First-principles data

Formula; Symmetry; Theory; Remark; Result
monoclinic Mg₂HfSn₂Se₈; P2₁, #4; DFT-HSE06; -; computed band gap Eg 1.58 eV
tetragonal KLi₂Ba₂F₇; I4/mmm, #139; r2SCAN+rVV10; -; "modulus of rigidity (G) 28 GPa; E 73 GPa"
MgHg2ZnSe4; I-4; G0W0 with spin-orbit coupling; -; computed band gap Eg 1.45 eV
K3Y4Te8; R-3m; r2SCAN+rVV10; -; ΔHf -1.55 eV atom⁻¹
orthorhombic Cs₄RbBiNbO₃; Cmc2₁, #36; r2SCAN+rVV10; -; "⟨γ⟩_Wulff 0.21 J/m^2; percentage area of the main crystallographic form in the equilibrium habit 42 %; Wulff shape flatness 1.03; elongation of the equilibrium crystal shape 1.39; Wulff crystal sphericity 0.91; E_f of a 5 nm nanoparticle -1.499 eV atom⁻¹"
Ge3As2Te6; P63mc; DFT-HSE06; -; computed band gap Eg 0.35 eV
cubic BaThPt₄(100) surface; F4̄3m, #216; DFT-r2SCAN; -; E_vac − EF 2.50 eV
orthorhombic silver nickelate; Pmmn, #59; DFT-r2SCAN; -; "theoretical density 7.60 g cm⁻³; cohesive energy per atom 4.02 eV atom⁻¹; density of states at the Fermi level 0.179 per eV per atom"
LiNd3CuHf(SO4)4(TeO3)4; P1; r2SCAN+U; "4f moments left out; the magnetic order is undecided"; "site magnetic moment (max.) 0.73 μB; saturation magnetization 0.02 T; magnetic energy difference ΔE = E_other − EFM (lowest-energy other order) 0.0 meV per magnetic atom"
InSnF7; P21; evGW0 from r2SCAN; -; smallest direct gap from eigenvalue self-consistent GW0 8.12 eV
triclinic Zn₂Ga₂S₅(1̄22) surface; P1, #1; DFT-r2SCAN; -; surface energy γ 0.62 J/m^2
tetragonal AcVO₄(112) surface; I4₁/a, #88; DFT-r2SCAN; -; surface energy γ 0.79 J/m^2
orthorhombic SrSmCuS₃; Pnma, #62; DFT-HSE06; 4f levels left out; computed band gap Eg 2.15 eV
trigonal Y₇Sc₄AsN₁₂; P3m1, #156; r2SCANh; -; computed band gap Eg 1.17 eV
orthorhombic AlTiSbO₆; Pnc2, #30; DFT-r2SCAN; -; "theoretical density 5.34 g cm⁻³; decomposition energy (negative if stable) 24 meV per atom; cohesive energy per atom 5.72 eV atom⁻¹"
monoclinic CaNdNiTaO₆(001) surface; P2₁, #4; HSE06, as a correction to r2SCAN+U; "from the mean of two faces 1.2 eV apart; about 1.3 eV more on a face of like energy; 4f levels left out"; "E_vac − EC (HSE06) 0.87 eV; HSE06 ionization potential 6.10 eV"